Calculated properties

YScCu [I4mm]
functional: HSEsol
c13: 43.70 GPa
c33: 115.6 GPa
c44: 36.54 GPa
Hill-averaged Poisson ratio: 0.264
longitudinal sound velocity vl (polycrystalline): 4.836 km/s
polycrystalline transverse sound velocity: 2.738 km/s

Sr3PdAs4 [Immm], +2.4% (001) biaxial strain, out-of-plane dimension fixed
functional: PBEsol
softest optical mode frequency at q = 0 (negative if unstable): 52.92 cm⁻¹